Computed values

* bare (111)-oriented aluminum surface, Pt atom (in C8H13Pt; bonded to 7 C, and to Al of the surface) of the adsorbed product of the step Pt(MeCp)Me3 → Pt(MeCp)Me2* + Me*, coverage 0.91 per nm²: PBEsol ΔSCF on r²SCAN+rVV10 geometries (remark: not checked against measurements; the product may have lower forms; less sure for a transition metal in a compound) core-level Pt 4f7/2 binding-energy shift (relative to Pt bonded to 8 C in gaseous Pt(MeCp)Me3, after adding the adsorbate-free surface's work function) -2.01 eV
* bare NiSi(010), in the setting Pnma, whose b is the shortest axis, Pt atom (in C2H6Pt; bonded to 2 C, and to 2 Si and 2 Ni of the surface) of reacted Pt(MeCp)Me3 (split into C2H6Pt (on Ni and Si), C6H7 (on Ni and Si) and CH3 (on Si)), coverage 0.89 per nm²: r²SCAN ΔSCF on r²SCAN+rVV10 geometries (remark: not checked against measurements; the thin slab distorts; the surface is metastable, as it has a lower form; other products may be lower; less sure for a transition metal in a compound) core-level Pt 4f7/2 binding-energy shift (relative to Pt bonded to 8 C in gaseous Pt(MeCp)Me3, after adding the adsorbate-free surface's work function) -2.06 eV, initial-state part of the Pt 4f7/2 shift (relative to Pt bonded to 8 C in gaseous Pt(MeCp)Me3, after adding the adsorbate-free surface's work function) 0.55 eV, final-state (screening) part of the Pt 4f7/2 shift (relative to Pt bonded to 8 C in gaseous Pt(MeCp)Me3, after adding the adsorbate-free surface's work function) -2.61 eV